Formula; Space group; System; Method; Remark; Result
(100) ordered FeSe₀.₅Te₀.₅ surface; Pmmn; film thickness 3.9 Å; DFT (LDA); -; "electronic DOS in a window of about ±0.2 eV centered on the Fermi energy 1.016 states/eV per atom; near-EF spin polarization -37.59 %; highest spin moment of any atom 1.004 μB"
Al2AsSb; P-4m2; (100) surface, 14.8 Å film; revTPSS; doubtful: it includes the strain energy of another functional's geometry; surface energy σ 0.6 J/m2